{"formula": "zirconium oxide (Zr3O)", "case": "(10-10) slab, around 8 angstroms thick, outermost oxygen swapped out for nitrogen", "xc": "DFT (r2SCAN)", "work function [eV]": 3.0}
{"formula": "hexagonal lanthanum manganese germanide (LaMn3Ge2)", "sg": "P63/mmc, #194", "case": "(10-10) surface plane, slab thickness = 3.5 Å", "xc": "DFT-PBEsol", "work function [eV]": 3.9}